Computed values

Task: estimate the r²SCAN result for interstitial H in NbRhP in Pnma.
Answer: binding energy of one added H atom -0.89 eV, volume that one added H atom takes up 3.6 Å³ and change of the cell's net moment with one H atom added 0.00 μB

Task: estimate the r²SCAN result for a MnP4(131) slab in Cc (no spin) (remark: may be polar).
Answer: surface energy 1.21 J/m²

Q: What does the study of adsorption in BEEF-vdW (on RPBE's structures) give for the (010) surface of Cu2SiSe3 in Imm2 (slab: large)?
A: The spread of the adsorption energy of H over BEEF-vdW's ensemble is 0.06 eV.

Task: estimate the r²SCAN result for Ir4CaBa5O18 in P1.
Answer: bulk modulus 56 GPa

Q: What does r²SCAN give for Cu8Ti15SbO40 in P1?
A: The bulk modulus is 167 GPa.

Task: estimate the RPA, on RPBE's structures result for an α-ThSi2-type LaGe2(110) slab in I41/amd.
Answer: adsorption energy of CO in the RPA -0.31 eV

Task: estimate the r²SCAN result for AuLaS2 in Pbcm.
Answer: bulk modulus 53 GPa

Q: What does r²SCAN give for layered perovskite Cs3Sb2Br9?
A: The formation energy is -1.35 eV per atom.

Task: estimate the the study of adsorption in HSE06+D4 (starting from r2SCAN's structures) result for the (100) surface of Na2CuP in Cmcm (remark: at this coverage).
Answer: adsorption energy of H by HSE06+D4 0.83 eV

Task: estimate the r2SCAN+U result for MgCdFe2Ti2(PO4)6 in R3.
Answer: net magnetic moment 0.00 μB per atom

Task: estimate the GGA-PBEsol result for Sn12Ag3VHf20 in P-31m.
Answer: bulk modulus 126 GPa

Task: estimate the r²SCAN result for Nb15MgN20 in Cm (no spin).
Answer: volume 11.2 Å³ per atom

Q: What does r2SCAN+U give for double perovskite TaFeCa2O6?
A: The net magnetic moment is 0.00 μB per atom.

Q: What does GGA-PBEsol give for a Ti3Hf(10-10) slab in P63/mmc?
A: The surface energy is 2.11 J/m².

Task: estimate the a learned potential, on slabs that it relaxed and DFT didn't result for CrSiF6 in P-1.
Answer: mean surface energy of the equilibrium shape, from slabs that a learned potential relaxed and DFT didn't 0.32 J/m², share of the equilibrium shape on its main form of face, from slabs that a learned potential relaxed and DFT didn't 40 %, flatness of the equilibrium shape, from slabs that a learned potential relaxed and DFT didn't 1.31, elongation of the equilibrium shape, from slabs that a learned potential relaxed and DFT didn't 1.07 and sphericity of the equilibrium shape, from slabs that a learned potential relaxed and DFT didn't 0.80

Task: estimate the r²SCAN result for Zn2As2O7 in C2/m.
Answer: net magnetic moment 0.00 μB per atom